DFT results

1. Pt₄Sn₆Sb₃Te₃ [#146]: r2SCAN total magnetic moment per atom 0.00 μB per atom